melt-quenched amorphous InGaZnO4 (quench rate 3 K/ps), In atom (with a share of the trapped electrons; neighbours O at 2.04, 2.18, 2.23, 2.34 and 2.59 Å; nearest metal Zn at 2.65 Å; 2.31 Å from the defect) at an O vacancy (charge 0; the missing O was bonded to 1 In, 1 Ga and 2 Zn; nearest metals Zn at 1.4 Å, Zn at 1.7 Å, In at 2.3 Å, Ga at 2.7 Å and Ga at 3.1 Å) by DFT-r2SCAN (remark: a learned potential made the glass; includes a lasting rearrangement of the glass) => gain ΔN_s in sphere-integrated s-state occupation, referenced to the same atom in the defect-free system 0.09